Sr6N2BiAs (space group Fm-3m) by r2SCAN -> K_0 50 GPa
CaAg4PSb (space group R3m) by PBE -> electronic DOS in a window of about ±0.2 eV centered on the Fermi energy 0.145 states/eV per atom
PtPd2NiSi2 (space group P-4m2) by r2SCAN -> electronic DOS in a window of about ±0.2 eV centered on the Fermi energy 0.478 states/eV per atom
HfSnSi2O8 (space group I-4m2), -1.2% biaxial strain in the (001) plane by MACE-MPA-0 (machine-learned potential) -> strain energy 3.492 meV/atom, mean in-plane stress (negative in compression) -4.364 GPa
Ce2NbVO8 (space group I-4) by HSE03 -> largest local spin magnetic moment μ_spin 0.926 μ_B
Sn3Ge4C (space group P3m1), biaxially strained by -2.25% in the (10-10) plane by GFN1-xTB (tight binding) -> volume 23 Å3/atom
4H-silicon carbide (space group P63mc), (0001) in-plane biaxial strain of +1%, no out-of-plane cell relaxation by PBEsol -> mean distance to the closest neighbouring atom 1.897 Å, minimum distance from Si to its nearest neighbors 1.895 Å, first-shell Si bond distance (max.) 1.902 Å
rock-salt cerium monosulfide by revPBE -> Fermi velocity averaged over the Fermi surface 1.221 10⁵ m/s
Sn2NF (space group Pmn21), uniaxial strain ∥ [100]: -2% by rev-vdW-DF2 -> volume 19 Å3/atom
CdF2, sheet, +3.2% uniaxial strain along a shortest lattice vector, other dimensions held by r2SCAN -> electron band mass 0.54 mₑ
B6N5P (space group Cm), biaxially strained by -2% in the (010) plane by PBEsol -> electron band mass 0.42 mₑ
SiGe (space group P-3m1), +2.4% biaxial strain in the (11-20) plane by LDA -> frequency of the lowest Γ-point optical mode (negative values denote imaginary frequencies) 80.07 cm-1
BaIn2Te4, ultrathin sheet, at the lattice parameters of BaBi2Te4 by LDA -> calculated energy band gap 0.7 eV
Co3Cu (space group P-6m2) by PBEsol -> electronic DOS in a window of about ±0.2 eV centered on the Fermi energy 0.991 states/eV per atom, Fermi velocity averaged over the Fermi surface 2.762 10⁵ m/s, spin polarization near E_F -64.97 %, largest local spin magnetic moment μ_spin 1.604 μ_B
nickel monosilicide (NiSi) (space group Pmmn) by PBEsol -> frequency of the lowest Γ-point optical mode (negative values denote imaginary frequencies) 181.0 cm-1
ScInSe2Te, ultrathin sheet by AM05 (remark: doubtful) -> VBM depth below vacuum 5.0 eV
KCdSb (space group P4/nmm), -3% biaxial strain in the (001) plane, other dimensions held by PET-MAD-S 1.6 (machine-learned potential) (remark: without LO-TO splitting) -> highest Γ-point phonon frequency 152 cm-1
LaYSc2O6 (space group P4/mmm), at the lattice parameters of LaYAl2O6 by PBEsol -> mean distance to the closest neighbouring atom 2.008 Å, average distance from the Sc site to its 6 nearest neighbors 1.863 Å
Y2In2AlGaN6 (space group Pm) by MACE-MPA-0+D3(BJ) (machine-learned potential) -> frequency of the lowest Γ-point optical mode (negative values denote imaginary frequencies) 62.31 cm-1
K2TaNbO6 (space group P4mm) by optB88-vdW -> electron band mass 0.41 mₑ
PbReO3 (space group P63mc) by MACE-MPA-0 (machine-learned potential) (remark: doubtful: it relaxed to a cell whose proportions differ from the given one's by over 8%) -> K_0 52 GPa
PdNi3GeSi3 (space group Pm) by r2SCAN -> electronic DOS in a window of about ±0.2 eV centered on the Fermi energy 0.257 states/eV per atom
Ti3SiO8 (space group P2/m) by GW (G0W0@PBE) -> calculated energy band gap 3.2 eV
zinc metasilicate (ZnSiO3) (space group C2/m) by PBE -> G_Hill 60.20 GPa, aggregate Young's modulus Y (VRH) 161.0 GPa, Voigt-Reuss-Hill Poisson ratio ν_VRH 0.337, longitudinal acoustic velocity (polycrystalline average) 7.167 km s⁻¹, polycrystalline shear wave velocity 3.551 km s⁻¹
TaInS2 (space group P-6m2), uniaxial strain ∥ [1-100]: +1% by PBEsol -> unit-cell parameter a 3.296 Å, c-axis length 8.697 Å, density 7.348 g/cm^3, mean distance to the closest neighbouring atom 2.537 Å, minimum distance from In to its nearest neighbors 2.792 Å, first-shell In bond distance (max.) 2.792 Å
Ga3PAs2 (space group Imm2), sheared by +2.25% between the [010] and [100] axes by PBEsol -> calculated energy band gap 0.8 eV
HfZrTi2O8 (space group Pm), +1.5% uniaxial strain along [010] by HSE06+D3(BJ) -> calculated energy band gap 4.2 eV
Zn3SO2 (space group Cmc21), biaxially strained by +0.5% in the (001) plane by PBE -> unit-cell parameter a 10.49 Å, lattice parameter b 6.000 Å, c-axis length 5.596 Å, density 4.907 g/cm^3, mean distance to the closest neighbouring atom 2.075 Å, minimum distance from Zn to its nearest neighbors 2.021 Å
HfW3C2 (space group P63/mmc) by SevenNet-0 (machine-learned potential) -> formation energy 0.0 eV/atom
Ni5AuZn6 (space group Pmmm) by PET-OMat-S (machine-learned potential) -> G_Hill 55.78 GPa, aggregate Young's modulus Y (VRH) 147.9 GPa
MgAg (space group Pm-3m), at the lattice parameters of YAg by r2SCAN -> elastic stiffness constant C44 20.17 GPa, longitudinal acoustic velocity (polycrystalline average) 2.452 km s⁻¹, elastic-constant Debye temperature T_D 180.8 K
Ta2In3 (space group P4/m) by PET-OMat-S (machine-learned potential) -> formation energy 0.3 eV/atom